{"formula": "demicheleite-(Br) (BiSBr)", "xc": "r2SCAN", "high-frequency dielectric constant ε∞ (r2SCAN)": 7.51}
{"formula": "hexagonal Rb6HgS4", "sg": "P63mc, hexagonal", "xc": "r2SCAN+rVV10", "ρ_calc [g/cm3]": 3.83, "energy above the lowest-energy combination of other phases [meV atom⁻¹]": -33, "cohesive energy [eV atom⁻¹]": 2.79, "expt.": "density = 3.8 g/cm³ (hexagonal)"}
{"formula": "monoclinic Zn2SeS3", "sg": "P21, monoclinic", "xc": "r2SCAN", "atomic volume [Å3/atom]": 18.4}
{"formula": "RbMgHF2", "sg": "P4/mmm", "xc": "r2SCAN+rVV10", "total magnetic moment per atom [μ_B/atom]": 0.00}
{"formula": "hexagonal SrSb", "sg": "P63/mmc, hexagonal", "xc": "r2SCAN", "ρ_calc [g/cm3]": 4.65, "energy above the lowest-energy combination of other phases [meV atom⁻¹]": 20, "cohesive energy [eV atom⁻¹]": 3.32, "electronic DOS g(EF) [per eV per atom]": 0.25}
{"formula": "tetragonal SmPt3B", "sg": "P4mm, tetragonal", "xc": "r2SCAN", "ρph(300 K) along the best-conducting direction (r2SCAN) [micro-ohm cm]": 7.70}
{"formula": "tetragonal Ta2O5", "sg": "I41/amd, tetragonal", "xc": "r2SCAN", "remark": "without LO-TO splitting", "top zone-centre optical mode [cm^-1]": 997}
{"formula": "monoclinic Cs6S3Br7", "sg": "P2, monoclinic", "xc": "r2SCAN+rVV10", "formation energy from the elements [eV atom⁻¹]": -1.53}